| compound | space group | theory | CIELAB lightness L* | CIE a* | CIE 1976 b* coordinate | chroma C* |
|---|---|---|---|---|---|---|
| La₆CS₅ | C2/m | r2SCAN | 46 | 7 | -2 | 7 |
| Co₂VMg | P4/mmm | r2SCAN | 80 | 4 | -2 | 5 |
| Cu₄Zr₃Si₄ | Immm | r2SCAN | 77 | -1 | -2 | 2 |
| YHf2Zn6 | P6/mmm | r2SCAN | 75 | 2 | 8 | 8 |